Simulation summary

At the harmonic transition-state theory on optB88-vdW//rev-vdW-DF2 level, *HCHO → *HCO + *H on PF3*-precovered Ir(111), 2.9 PF3* nm⁻² (slab area 1.03 × 10⁻¹⁴ cm² per cell) (remark: the same calculation in rev-vdW-DF2 missed its lab check on clean surfaces' barriers; any barrier to entering the layer is left out; the saddle is mainly another motion than the bond's breaking) shows a log10(reaction probability per collision from the gas) at 300 °C, site blocking by the layer ignored of 0.0.
According to harmonic transition-state theory on RPBE//rev-vdW-DF2, the reaction Ru(EtCp)(dmpd)* → Ru(EtCp)* + dmpd* on Ru(10-15) precovered with 5.9 NH per nm² (1.69 nm² cell, dmpd: 2,4-dimethylpentadienyl) (remark: the layer rearranges into a higher form than its reference, and a lower one may exist; the search may have missed a lower arrangement of the layer; may be too fast, as any rise to the separated fragments isn't counted) has a log10(reaction probability per collision from the gas) at 300 °C, site blocking by the layer ignored of -17.1.
At the harmonic transition-state theory on rev-vdW-DF2 level, the reaction Rh(cod)(Cp)* → Rh(cod)* + (Cp)* on Rh(211) precovered with 11.2 H per nm² (1.78 nm² cell, cod: 1,5-cyclooctadiene) (remark: this method missed its lab check on clean surfaces' barriers; the barrier may be too high, as the path starts above the reactants' lowest state; may be too fast, as any rise to the separated fragments isn't counted) shows a log10(reaction probability per collision from the gas) at 300 °C, site blocking by the layer ignored of 0.0.
At the harmonic transition-state theory on r2SCAN+rVV10//rev-vdW-DF2 level, the reaction Ru(Me-amd)2(CO)2* → Ru(CH3NC(CH3)NCH2)(Me-amd)(CO)2* + H* on Al-terminated RuAl(100) precovered with 22.3 Ru per nm² (1.61 nm² cell, Me-amd: N,N'-dimethylacetamidinate) (remark: the same calculation in rev-vdW-DF2 missed its lab check on clean surfaces' barriers; may include the slab's own magnetism; the search may have missed a lower arrangement of the layer; may be too fast, as any rise to the separated fragments isn't counted) shows a log10 of the fraction of gas-phase collisions with the surface that lead to reaction at 300 °C of 0.0.